crystal & symmetry & system & method & remark & result \\
\hline
AlNi & Pm$\bar{3}$m & S$_\text{i}$ & PBEsol & not checked against measurements; may not be converged with the cell's size & defect formation energy relative to the lowest-energy S site at the Ni-rich limit where a native defect becomes spontaneous 2.69 eV; defect formation energy relative to the lowest-energy S site at the Al-rich limit where a native defect becomes spontaneous 2.56 eV; ΔE$_f$ relative to the most stable S site (midpoint chemical potentials) 2.19 eV \\
ScAl$_3$ & Pm$\bar{3}$m & off-center substitutional S at the Sc site & r2SCAN & not checked against measurements & defect formation energy relative to the lowest-energy S site at the Al-rich limit where a native defect becomes spontaneous 0.00 eV; defect formation energy relative to the lowest-energy S site at the Sc-rich limit where a native defect becomes spontaneous 2.98 eV; ΔE$_f$ relative to the most stable S site (midpoint chemical potentials) 1.25 eV \\
Ag & Fm$\bar{3}$m & S$_\text{Ag}$ & r2SCAN & not checked against measurements & formation energy relative to the most stable S site 0.00 eV \\